Simulation summary

Within r2SCAN, hexagonal YNi$_4$Cu (P$\bar{6}$m2, hexagonal) is found to have an EFG V$_{zz}$ (Y) of 6.00 ×10²¹ V/m², a η of the EFG at Y of 0.00, an EFG V$_{zz}$ (Cu) of -4.82 ×10²¹ V/m², a η of the EFG at Cu of 0.00, an unsigned quadrupole coupling constant (QCC) of Cu of 25.6 MHz and a highest zero-field quadrupole resonance frequency of the Cu nuclei of 12.8 MHz. Within r2SCAN, cubic FeIrCuGa (F$\bar{4}$3m, cubic) is found to have a plasma energy of 5.28 eV, an rms electron group velocity at E$_F$ of 5.30 ×10⁵ m/s, a figure of merit ρ$_{0λ}$ of 13.1 ×10⁻¹⁶ Ω m² and a transport spin polarisation of 91 %. Hf5TaRh4 (P4/mmm) was studied in r2SCAN, where its electron occupation of the 5d subshell per hafnium atom equals 2.9, its DOS-weighted average of E − E$_F$ over occupied Hf 5d states equals -2.90 eV, its electron occupation of the 5d subshell per tantalum atom equals 4.0, its DOS-weighted average of E − E$_F$ over occupied Ta 5d states equals -1.70 eV, its electron occupation of the 4d subshell per rhodium atom equals 8.3 and its DOS-weighted average of E − E$_F$ over occupied Rh 4d states equals -3.41 eV. Within r2SCAN, monoclinic Mg$_4$AgGa (C2/m, monoclinic) is found to have an atomic volume of 19.8 A^3/atom. Within r2SCAN, rhombohedral CoAl$_2$Cr$_3$S$_8$ (R3m, rhombohedral) is found to have an electron density-of-states effective mass of 5.1 m₀, a N$_c$ at 300 K of 2.9e+20 cm^-3, a gap to the next-higher conduction band in the same spin channel of 0.00 eV, an effective hole mass of 7.9 m₀, a density of states effective mass of holes of 10 m₀ and a N$_v$ at 300 K of 7.9e+20 cm^-3. Within r2SCAN+rVV10, monoclinic Na$_2$BiNpSe$_4$ (P2/m, monoclinic) is found to have an average electron effective mass of 0.36 m₀. Within r2SCAN+rVV10, cubic Pb$_3$SnTe$_4$ (Pm$\bar{3}$m, cubic) is found to have a ratio of bulk to shear moduli (K/G) of 1.59, a longitudinal sound velocity of 3.28 km/s, a transverse wave speed c$_T$ of 1.92 km/s, a v$_m$ of 2.12 km/s, a Debye temp. of 196 K and a minimum lattice thermal conductivity of 0.38 W m⁻¹ K⁻¹. Within r2SCAN, Sc2Au4Zn5 (Fmmm) is found to have a density of states at the Fermi energy including spin-orbit interaction of 0.28 per eV per atom. monoclinic Sr$_2$Rh$_3$As$_2$ (C2/m, monoclinic) was studied in r2SCAN, where its ε$_2$^inter(3 eV) equals 10 and its ε$_2$^inter(5 eV) equals 5.9. La3AgN (Pnma) was studied in r2SCAN+rVV10, where its atomic volume equals 25.8 A^3/atom. Within r2SCAN+U, monoclinic Li$_4$MnSbO$_6$ (C2, monoclinic) is found to have an atomic volume of 9.3 A^3/atom. monoclinic Cs$_3$HClF (P2$_1$/m, monoclinic) was studied in r2SCAN+rVV10, where its electron occupation of the 5p subshell per cesium atom equals 5.9, its occupied Cs 5p band center relative to the valence band maximum equals -8.05 eV, its electron occupation of the 1s subshell per hydrogen atom equals 1.6, its occupied H 1s band center relative to the valence band maximum equals -0.08 eV, its electron occupation of the 3p subshell per chlorine atom equals 5.8 and its occupied Cl 3p band center relative to the valence band maximum equals -2.60 eV. Within r2SCAN, orthorhombic ordered In$_{0.4}$Ga$_{0.6}$ (Fdd2, orthorhombic) is found to have a resistivity–mean free path product along the worst axis of 14.7 ×10⁻¹⁶ Ω m². tetragonal Y$_5$Au$_4$Ga (P4/mmm, tetragonal) was studied in r2SCAN, where its enthalpy of formation equals -0.86 eV per atom. Within r2SCAN, Y2Mo3Ge4 (P21/c) is found to have an atomic volume of 17.7 A^3/atom. orthorhombic La$_7$Ir$_2$Sn$_2$ (Imm2, orthorhombic) was studied in r2SCAN, where its atomic volume equals 31.2 A^3/atom.